First-principles data

r2SCAN predicts that a (11-20) slab of C2Nb2TaV (space group P3m1, no. 156) (9.2 Å film) has a surface energy of 3.29 J/m2.
optB88-vdW gives a (111) slab of L12-ordered CoPt3 (4.4 Å film) (remark: doubtful: it includes the strain energy of another functional's geometry) a surface energy of 1.99 J/m2.
HSE06 predicts that the (101) surface of MoSi2-type Au2Al (space group I4/mmm) (9.3 Å film) (remark: doubtful: it includes the strain energy of another functional's geometry) has a surface energy of 1.24 J/m2.
PBEsol+D3 gives a (110) slab of Ag2CdS2Se2Si (space group Fmm2, no. 42) (8.5 Å film) (remark: doubtful: it includes the strain energy of another functional's geometry) a surface energy of 0.93 J/m2.
HSE06 predicts that a (110) slab of AgPdSr2 (space group P4/mmm, no. 123) (7.9 Å film) (remark: doubtful: it includes the strain energy of another functional's geometry) has a surface energy of 0.52 J/m2.
MEAM (force field) predicts that a (100) slab of MnNi3 (space group I4/mmm, no. 139) (3.5 Å film) has a surface energy of 1.90 J/m2.
r2SCAN+D3(BJ) predicts that a (010) slab of Al2InSb3 (space group Cc, no. 9) (6.7 Å film) has a surface energy of 0.70 J/m2.
HSE06 gives a (110) slab of CaSnZn (space group F-43m, no. 216) (11.7 Å film) (remark: doubtful: it includes the strain energy of another functional's geometry) a surface energy of 0.76 J/m2.
SevenNet-0 (machine-learned potential) predicts that a (001) slab of AuBaGe2 (space group Cmcm, no. 63) (8.9 Å film) has a surface energy of 0.52 J/m2.
r2SCAN predicts that the (110) surface of LaYAg2 (space group P4/mmm) (7.7 Å film) has a surface energy of 0.95 J/m2.
HSE06 predicts that a (110) slab of AlNbNi2 (space group P4/mmm, no. 123) (9.8 Å film) (remark: doubtful: it includes the strain energy of another functional's geometry) has a surface energy of 2.11 J/m2.
vdW-DF3-opt1 gives the (001) surface of Bi2O2S (space group Pnnm) (5.7 Å film) (remark: doubtful: it includes the strain energy of another functional's geometry) a surface energy of 1.02 J/m2.